Simulation summary

crystal; symmetry; system; functional; remark; mean electron effective mass [electron masses]; experiment
corundum-type indium sulphide; -; +1.5% strain along the [0001] axis, no transverse cell relaxation; PBEsol; -; 0.07; -
InGa3Al3As7; R3m, rhombohedral; -2.25% biaxial strain in (0001), no Poisson relaxation; HSE06; -; 0.10; -
C22H24S2; P-1, triclinic; at a pressure of 0.5 GPa; r2SCAN+D4; doubtful; 3.32; -
1T-hafnium(IV) selenide; P-3m1, trigonal; +3% strain along the [0001] axis, no transverse cell relaxation; GLLB-SC; -; 0.50; -
Y3Sc3Ga2N8; R3m; -; PBEsol; -; 0.30; -
Al2SSe2; Cc, monoclinic; -0.5% uniaxial deformation along [001]; r2SCAN; -; 0.27; -
Sn2SeTe; Pmn21, orthorhombic; +1.6% uniaxial deformation along [100]; LDA; doubtful; 0.22; -
Sr2GeO2Te2; C2/m, monoclinic; at a pressure of 3 GPa; PBEsol; -; 1.15; -
Mg3Sn2ZnO6; P4mm, tetragonal; at a pressure of 4.5 GPa; rev-vdW-DF2; -; 0.30; -
BaTi2O5; Pnma; +0.8% uniaxial strain along [010]; r2SCAN; -; 2.21; -
C16H6F4N2O2; P21/c, monoclinic; at a pressure of 2 GPa; r2SCAN+D3(BJ); doubtful: two programs disagree under rVV10; 3.89; -
SnSi2O6; C222, orthorhombic; under biaxial strain of -2.4% in the (001) plane; PBEsol; -; 0.62; -
Cu2CdGeS3Se; Cm; -; BLYP; -; 0.09; -
Na5H4F; R-3m, rhombohedral; under biaxial strain of +0.5% in the (0001) plane; PBEsol; -; 0.50; -
hexagonal gallium(III) phosphide; -; -; LDA; -; 0.17; GaP (F-43m): electron mass = 0.25 m_e (n-type, cyclotron mass, B along [100], pulsed-field cyclotron resonance)
AgBC4N4 (silver tetracyanoborate); P-43m, cubic; -; r2SCAN; -; 2.56; -
CuGaSi2O6; R3, rhombohedral; at a pressure of 10 GPa; r2SCAN; -; 0.39; -
GaB2P2Sb; P3m1, trigonal; -; MS2; -; 0.33; -
Rb2NaCoH6; P-3m1; -; PBEsol+SOC; doubtful; 0.51; -
Rb3CoH6; Fm-3m, cubic; under biaxial strain of -1.2% in the (111) plane; r2SCAN; -; 0.73; -
AuTaBr6; R-3; -; mTASK; -; 0.71; -
Li8SnPbO8; Amm2, orthorhombic; -; GLLB-SC; -; 0.71; -
Pb3Sn2MgS6; C2/m, monoclinic; -; r2SCAN; -; 0.16; -
Mo3WTe8; Imm2, orthorhombic; +1.5% biaxial strain in (010), no Poisson relaxation; MS2; -; 0.73; -